When monoclinic Sn3Si3N8 (space group Pm, No. 6) (+1.2% biaxial strain in the (010) plane) is calculated with GGA-PBEsol, the electron effective mass is 0.28 m_e.